| formula | space group | case | functional | result |
|---|---|---|---|---|
| ordered Mg<sub>0.75</sub>Zn<sub>0.25</sub>Se | I-42m | - | r2SCAN+rVV10 | volume 25.1 Å³/atom |
| AuZrBeLi | F-43m | - | GW (G0W0@PBEsol) | calculated smallest direct gap 1.357 eV |
| PbSi<sub>3</sub>Ge<sub>4</sub> | R3m | - | DFT (PBEsol) | lowest optical phonon at the zone centre (negative if imaginary) 31.23 cm⁻¹ |
| Al<sub>2</sub>AgCuC<sub>2</sub>O<sub>2</sub>Cl<sub>8</sub> | P1 | [010] axis strained uniaxially by +1.5% | rVV10 | calculated smallest direct gap 3.416 eV |